Computed values

compound; system; method; remark; result
Ru(0001), with a full layer of H in fcc hollows; "C atom (bonded to 2 H, N and C; one of 4 alike) of intact adsorbed SiH2(NEt2)2, coverage 0.63 per nm²"; PBEsol ΔSCF on r²SCAN+rVV10 geometries; "not checked against measurements; at best metastable, as a reacted form is lower"; core-level C 1s binding-energy shift (relative to C bonded to 2 H, N and C in gaseous SiH2(NEt2)2, after adding the adsorbate-free surface's work function) -0.67 eV
amorphous SiO2 with 4.1 OH per nm²; "C atom (in C2H5OSb; bonded to 2 H, O and C) of the adsorbed product of the step O-H* + O-Sb(OEt)2* → (O)2Sb(OEt)* + EtOH (earlier: Sb(OEt)3 binds at O-H and loses OEt as EtOH), coverage 0.69 per nm²"; PBEsol ΔSCF on r²SCAN+rVV10 geometries; "not checked against measurements; one small patch, and a learned potential made the glass; the surface is metastable, as it has a lower form; the product may have lower forms; less sure, as electrons probably drifted into a level that the hole pulls down"; core-level C 1s binding-energy shift (relative to C bonded to 2 H, O and C in gaseous Sb(OEt)3) -0.04 eV
hydroxylated monoclinic HfO2(-111), with 2.3 terminal OH and 2.3 bridging OH per nm²; "C atom (bonded to H, 2 C and Hf; one of 5 alike) of intact adsorbed HfCp(NMe2)3, coverage 0.76 per nm²"; r²SCAN ΔSCF on r²SCAN+rVV10 geometries; not checked against measurements; C 1s chemical shift ΔEb against C with H, 2 C and Hf neighbours in HfCp(NMe2)3 vapour 0.04 eV